First-principles data

We ran r2SCAN+rVV10 on LiLuI2Br2 [P2/c] and found that its magnetization M is 0.00 μ_B/atom.

When V3SiB4 [R-3m] is calculated with r²SCAN, the K_0 is 227 GPa.

We ran r2SCAN+rVV10 on LiAl(CN2)2 [C2/c] and found that its density is 2.43 g/cm³, its E_compound − E_competing phases is 16 meV/atom and its atomization energy per atom is 5.67 eV atom⁻¹.

We ran diffusion Monte Carlo on cohesion (with LDA's fixed nodes, against r2SCAN+rVV10) on As2Se2S [P21/m] and found that its DMC correction to E_coh is -0.26 eV atom⁻¹.

When cubic Lu₂ZnO₄ [Fd-3m] is calculated with HSE, the computed energy gap is 4.15 eV.

We ran HSE on SrTa4O11 [P6322] and found that its computed smallest valence-to-conduction band separation at the same k-point is 5.23 eV and its density is 7.85 g/cm³.

When HfNi4Ga3 [P4/mmm] is calculated with r²SCAN, the shear modulus G is 56 GPa and the E-modulus is 153 GPa.

When orthorhombic LiCoCrO₄ [Imma] is calculated with r2SCAN+U, the density is 4.49 g/cm³ and the E_compound − E_competing phases is 95 meV/atom.

When monoclinic NaCuFe₂S₄ [Cm] is calculated with r²SCAN, the density is 3.09 g/cm³ and the atomization energy per atom is 3.95 eV atom⁻¹.

When orthorhombic RbZnScF₆ [Imma] (no spin) is calculated with r²SCAN, the density is 3.45 g/cm³ and the atomization energy per atom is 4.72 eV atom⁻¹.

We ran HSE on double perovskite Ca₂AlNbO₆ and found that its average volume per atom is 11.0 Å3/atom.

When cubic Hf₃GeO₈ [P-43m] is calculated with HSE, the computed energy gap is 6.11 eV.